{"compound": "NiCl2/purge/SiH2Cl2/purge thermal ALD cycle for Ni2Si on δ-Ni2Si(100) (Ni-terminated, axes ordered b < a < c)", "system": "doses: 10 Pa for 2 s then 100 Pa for 10 s, with 5 s purges", "method": "a mean-field microkinetic model on rev-vdW-DF2 (worse than guessing on published processes)", "remark": "this model missed its lab check; growth from the precursor alone may be false; some by-products' volatility is assumed; saturation is unsure, as dense layers rebuild the surface; by-products leave only because the model's crowding weakens their binding; unlimited, CVD-like growth from an endless supply of gas, off the film's composition, with solid NiCl2 favoured; the amount may depend on the film's assumed reach", "net number of Ni atoms deposited per unit area per cycle at 300 °C [atoms/nm²]": 54, "net number of Si atoms deposited per unit area per cycle at 300 °C [atoms/nm²]": 110}